c-Ge (Fd-3m) at a substitutional Ga doping level of 8.1×10²⁰ cm⁻³ (atomic fraction 1.85%) (periodic array of neutral dopants, at the undoped r2SCAN lattice, no spin-orbit coupling, conduction band edge taken at L) was studied in TASK on r²SCAN geometries (remark: not checked against measurements), where its E_V − E_F (undoped host with the same number of holes in jellium) equals 0.400 eV.
Within LAK on r²SCAN geometries, 4H-SiC (P63mc) with In on 2.08% of the Si sites (1.0×10²¹ cm⁻³) (periodic array of neutral dopants, site beside 4 C (hexagonal), at the undoped r2SCAN lattice, site symmetry 3m, no spin-orbit coupling) (remark: not checked against measurements; another form is close in energy, and other methods may prefer it) is found to have a distance of the Fermi level below the top of the valence band when as many holes are added to the undoped host's rigid bands of 0.165 eV and a Fermi-level density of states N(E_F) for the same number of holes in rigid host bands of 9.2e+21 per eV per cm³.
SiGe (F-43m) with B on 6.25% of the Ge sites (1.5×10²¹ cm⁻³) (ordered alloy, periodic array of neutral dopants, at the undoped r2SCAN lattice, no spin-orbit coupling) was studied in LAK on r²SCAN geometries (remark: not checked against measurements), where its E_V − E_F (undoped host with the same number of holes in jellium) equals 0.440 eV.
Si3Ge (P-4m2) with Al on 12.5% of the Ge sites (1.5×10²¹ cm⁻³) (ordered alloy, periodic array of neutral dopants, at the undoped r2SCAN lattice, no spin-orbit coupling) was studied in TASK on r²SCAN geometries (remark: not checked against measurements), where its distance of the Fermi level below the top of the valence band when as many holes are added to the undoped host's rigid bands equals 0.479 eV and its Fermi-level density of states N(E_F) for the same number of holes in rigid host bands equals 5.3e+21 per eV per cm³.
Within r²SCAN on r²SCAN+rVV10 geometries, 2H-MoSe2:V (P63/mmc, [V] = 5.0×10²⁰ cm⁻³, 3.12% of Mo sites) (bulk layered crystal, periodic array of neutral dopants, at the undoped r2SCAN+rVV10 lattice, no spin-orbit coupling) (remark: not checked against measurements; the sampled k-points may miss some valleys) is found to have a height of the valence-band maximum (VBM) above the Fermi energy of 0.202 eV and a Fermi level position below the conduction band minimum of 1.167 eV.
2H-MoS2 (P63/mmc) doped on the Mo site to Ta/(Ta + Mo) = 12.5% (2.3×10²¹ cm⁻³) (bulk layered crystal, periodic array of neutral dopants, at the undoped r2SCAN+rVV10 lattice, no spin-orbit coupling) was studied in LAK on r²SCAN+rVV10 geometries (remark: not checked against measurements), where its E_V − E_F (undoped host with the same number of holes in jellium) equals 0.716 eV.
c-Ge (Fd-3m) at a substitutional In doping level of 6.8×10²⁰ cm⁻³ (atomic fraction 1.56%) (periodic array of neutral dopants, at the undoped r2SCAN lattice, no spin-orbit coupling, conduction band edge taken at L) was studied in LAK on r²SCAN geometries (remark: not checked against measurements), where its distance of the Fermi level below the top of the valence band when as many holes are added to the undoped host's rigid bands equals 0.322 eV and its Fermi-level density of states N(E_F) for the same number of holes in rigid host bands equals 3.5e+21 per eV per cm³.
aluminum-doped SiGe (F-43m) with a dopant concentration of 2.2×10²⁰ atoms/cm³ (0.926% of the germanium replaced) (ordered alloy, periodic array of neutral dopants, at the undoped r2SCAN lattice, no spin-orbit coupling) was studied in LAK on r²SCAN geometries (remark: not checked against measurements), where its distance of the Fermi level below the top of the valence band when as many holes are added to the undoped host's rigid bands equals 0.134 eV and its Fermi-level density of states N(E_F) for the same number of holes in rigid host bands equals 2.5e+21 per eV per cm³.
Al-doped Si3Ge (P-4m2, 1.5×10²¹ cm⁻³, 4.17% of Si sites substituted) (ordered alloy, periodic array of neutral dopants, site beside 2 Si and 2 Ge, at the undoped r2SCAN lattice, site symmetry mm2, no spin-orbit coupling) was studied in LAK on r²SCAN geometries (remark: not checked against measurements; another form is close in energy, and other methods may prefer it), where its distance of the Fermi level below the top of the valence band when as many holes are added to the undoped host's rigid bands equals 0.422 eV and its Fermi-level density of states N(E_F) for the same number of holes in rigid host bands equals 6e+21 per eV per cm³.
Within r²SCAN, boron-doped SiGe (F-43m) with a dopant concentration of 2.2×10²⁰ atoms/cm³ (0.926% of the silicon replaced) (ordered alloy, periodic array of neutral dopants, at the undoped r2SCAN lattice, no spin-orbit coupling) (remark: not checked against measurements) is found to have a height of the valence-band maximum (VBM) above the Fermi energy of 0.136 eV and a Fermi level position below the conduction band minimum of 0.902 eV.
4H-SiC (space group P6₃mc) with 0.781% of the Si atoms replaced by Al (3.8×10²⁰ cm⁻³) (periodic array of neutral dopants, site beside 4 C (hexagonal), at the undoped r2SCAN lattice, site symmetry 3m, no spin-orbit coupling) was studied in TASK on r²SCAN geometries (remark: not checked against measurements; another form is close in energy, and other methods may prefer it), where its E_V − E_F (undoped host with the same number of holes in jellium) equals 0.087 eV.
Within TASK on r²SCAN geometries, heavily aluminum-doped 3C-SiC (F-43m) with 0.926% silicon-site substitution (4.5×10²⁰ cm⁻³) (periodic array of neutral dopants, at the undoped r2SCAN lattice, no spin-orbit coupling) (remark: not checked against measurements) is found to have a height of the valence-band maximum (VBM) above the Fermi energy of 0.059 eV and a Fermi level position below the conduction band minimum of 2.028 eV.
In-doped Si3Ge (P-4m2, 1.5×10²¹ cm⁻³, 4.17% of Si sites substituted) (ordered alloy, periodic array of neutral dopants, site beside 2 Si and 2 Ge, at the undoped r2SCAN lattice, site symmetry mm2, no spin-orbit coupling) was studied in TASK on r²SCAN geometries (remark: not checked against measurements; another form is close in energy, and other methods may prefer it), where its distance of the Fermi level below the top of the valence band when as many holes are added to the undoped host's rigid bands equals 0.479 eV and its Fermi-level density of states N(E_F) for the same number of holes in rigid host bands equals 5.3e+21 per eV per cm³.
2H-WS2 (P63/mmc) with P on 1.56% of the S sites (5.7×10²⁰ cm⁻³) (bulk layered crystal, periodic array of neutral dopants, at the undoped r2SCAN+rVV10 lattice, no spin-orbit coupling) was studied in HSE06 on r²SCAN+rVV10 geometries (remark: not checked against measurements), where its E_V − E_F (undoped host with the same number of holes in jellium) equals 0.395 eV.
Within HSE06 on r²SCAN geometries, the F-43m phase of InP with Ge-for-P substitution at 6.25% of the P positions (doping level 1.2×10²¹ cm⁻³) (periodic array of neutral dopants, at the undoped r2SCAN+rVV10 lattice, no spin-orbit coupling) (remark: not checked against measurements) is found to have a distance of the Fermi level below the top of the valence band when as many holes are added to the undoped host's rigid bands of 0.284 eV and a Fermi-level density of states N(E_F) for the same number of holes in rigid host bands of 6.8e+21 per eV per cm³.
the F-43m phase of GaAs with Mg-for-Ga substitution at 6.25% of the Ga positions (doping level 1.4×10²¹ cm⁻³) (periodic array of neutral dopants, at the undoped r2SCAN lattice, no spin-orbit coupling) was studied in HSE06 on r²SCAN geometries (remark: not checked against measurements), where its height of the valence-band maximum (VBM) above the Fermi energy equals 0.324 eV and its Fermi level position below the conduction band minimum equals 1.691 eV.
zinc-blende SiC (3C, F-43m) with 3.7% Ga substitution on the Si sublattice (1.8×10²¹ dopants/cm³) (periodic array of neutral dopants, at the undoped r2SCAN lattice, no spin-orbit coupling) was studied in r²SCAN (remark: not checked against measurements; the Fermi level is uncertain), where its height of the valence-band maximum (VBM) above the Fermi energy equals 0.192 eV and its Fermi level position below the conduction band minimum equals 1.830 eV.
cadmium-doped GaAs (F-43m) with a dopant concentration of 8.1×10²⁰ atoms/cm³ (3.7% of the gallium replaced) (periodic array of neutral dopants, at the undoped r2SCAN lattice, no spin-orbit coupling) was studied in TASK on r²SCAN geometries (remark: not checked against measurements), where its height of the valence-band maximum (VBM) above the Fermi energy equals 0.251 eV and its Fermi level position below the conduction band minimum equals 1.682 eV.
Within r²SCAN on r²SCAN+rVV10 geometries, 2H-WS2:As (P63/mmc, [As] = 5.7×10²⁰ cm⁻³, 1.56% of S sites) (bulk layered crystal, periodic array of neutral dopants, at the undoped r2SCAN+rVV10 lattice, no spin-orbit coupling) (remark: not checked against measurements) is found to have a height of the valence-band maximum (VBM) above the Fermi energy of 0.330 eV and a Fermi level position below the conduction band minimum of 1.438 eV.
Within LAK on r²SCAN geometries, the F-43m phase of InAs with Cd-for-In substitution at 6.25% of the In positions (doping level 1.1×10²¹ cm⁻³) (periodic array of neutral dopants, at the undoped r2SCAN+rVV10 lattice, no spin-orbit coupling) (remark: not checked against measurements) is found to have an E_V − E_F (undoped host with the same number of holes in jellium) of 0.271 eV.
Within LAK on r²SCAN geometries, zinc-doped GaAs (F-43m) with a dopant concentration of 6.9×10²⁰ atoms/cm³ (3.12% of the gallium replaced) (periodic array of neutral dopants, at the undoped r2SCAN lattice, no spin-orbit coupling) (remark: not checked against measurements) is found to have an E_V − E_F (undoped host with the same number of holes in jellium) of 0.221 eV.
carbon-doped GaAs (F-43m) with a dopant concentration of 6.9×10²⁰ atoms/cm³ (3.12% of the arsenic replaced) (periodic array of neutral dopants, at the undoped r2SCAN lattice, no spin-orbit coupling) was studied in r²SCAN (remark: not checked against measurements), where its distance of the Fermi level below the top of the valence band when as many holes are added to the undoped host's rigid bands equals 0.225 eV and its Fermi-level density of states N(E_F) for the same number of holes in rigid host bands equals 4.7e+21 per eV per cm³.
Within HSE06 on r²SCAN+rVV10 geometries, 2H-MoSe2 (P63/mmc) with Nb on 12.5% of the Mo sites (2.0×10²¹ cm⁻³) (bulk layered crystal, periodic array of neutral dopants, at the undoped r2SCAN+rVV10 lattice, no spin-orbit coupling) (remark: not checked against measurements; the sampled k-points may miss some valleys) is found to have an E_V − E_F (undoped host with the same number of holes in jellium) of 0.482 eV.
Within r²SCAN, heavily B-doped Si3Ge (P-4m2) with 3.12% substitution on the Ge sublattice (3.8×10²⁰ cm⁻³) (ordered alloy, periodic array of neutral dopants, at the undoped r2SCAN lattice, no spin-orbit coupling) (remark: not checked against measurements) is found to have a height of the valence-band maximum (VBM) above the Fermi energy of 0.185 eV and a Fermi level position below the conduction band minimum of 0.742 eV.
Within r²SCAN on r²SCAN+rVV10 geometries, 2H-MoS2:Ta (P63/mmc, [Ta] = 7.7×10²⁰ cm⁻³, 4.17% of Mo sites) (bulk layered crystal, periodic array of neutral dopants, at the undoped r2SCAN+rVV10 lattice, no spin-orbit coupling) (remark: not checked against measurements) is found to have an E_V − E_F (undoped host with the same number of holes in jellium) of 0.380 eV.
Within LAK on r²SCAN+rVV10 geometries, 2H-MoS2:V (P63/mmc, [V] = 7.7×10²⁰ cm⁻³, 4.17% of Mo sites) (bulk layered crystal, periodic array of neutral dopants, at the undoped r2SCAN+rVV10 lattice, no spin-orbit coupling) (remark: not checked against measurements) is found to have an E_V − E_F (undoped host with the same number of holes in jellium) of 0.385 eV.
the F-43m phase of InAs with C-for-As substitution at 6.25% of the As positions (doping level 1.1×10²¹ cm⁻³) (periodic array of neutral dopants, at the undoped r2SCAN+rVV10 lattice, no spin-orbit coupling) was studied in TASK on r²SCAN geometries (remark: not checked against measurements), where its height of the valence-band maximum (VBM) above the Fermi energy equals 0.275 eV and its Fermi level position below the conduction band minimum equals 0.756 eV.
Within r²SCAN, Si3Ge (P-4m2) with B on 2.08% of the Ge sites (2.5×10²⁰ cm⁻³) (ordered alloy, periodic array of neutral dopants, at the undoped r2SCAN lattice, no spin-orbit coupling) (remark: not checked against measurements) is found to have a distance of the Fermi level below the top of the valence band when as many holes are added to the undoped host's rigid bands of 0.147 eV and a Fermi-level density of states N(E_F) for the same number of holes in rigid host bands of 2.9e+21 per eV per cm³.
Within TASK on r²SCAN+rVV10 geometries, 2H-MoSe2:Ta (P63/mmc, [Ta] = 3.2×10²⁰ cm⁻³, 2% of Mo sites) (bulk layered crystal, periodic array of neutral dopants, at the undoped r2SCAN+rVV10 lattice, no spin-orbit coupling) (remark: not checked against measurements) is found to have a height of the valence-band maximum (VBM) above the Fermi energy of 0.165 eV and a Fermi level position below the conduction band minimum of 1.360 eV.
silicon-doped GaAs (F-43m) with a dopant concentration of 6.9×10²⁰ atoms/cm³ (3.12% of the arsenic replaced) (periodic array of neutral dopants, at the undoped r2SCAN lattice, no spin-orbit coupling) was studied in HSE06 on r²SCAN geometries (remark: not checked against measurements), where its height of the valence-band maximum (VBM) above the Fermi energy equals 0.224 eV and its Fermi level position below the conduction band minimum equals 1.492 eV.
boron-doped SiGe (F-43m) with a dopant concentration of 7.3×10²⁰ atoms/cm³ (3.12% of the silicon replaced) (ordered alloy, periodic array of neutral dopants, at the undoped r2SCAN lattice, no spin-orbit coupling) was studied in LAK on r²SCAN geometries (remark: not checked against measurements), where its distance of the Fermi level below the top of the valence band when as many holes are added to the undoped host's rigid bands equals 0.289 eV and its Fermi-level density of states N(E_F) for the same number of holes in rigid host bands equals 4.1e+21 per eV per cm³.
c-Ge (Fd-3m) at a substitutional Al doping level of 2.0×10²⁰ cm⁻³ (atomic fraction 0.463%) (periodic array of neutral dopants, at the undoped r2SCAN lattice, no spin-orbit coupling, conduction band edge taken at L) was studied in r²SCAN (remark: not checked against measurements), where its distance of the Fermi level below the top of the valence band when as many holes are added to the undoped host's rigid bands equals 0.153 eV and its Fermi-level density of states N(E_F) for the same number of holes in rigid host bands equals 2.1e+21 per eV per cm³.